Computed values

With PBEsol, we obtain for LuSc2InGaN5 (Imm2) a calculated band gap of 1.09 eV.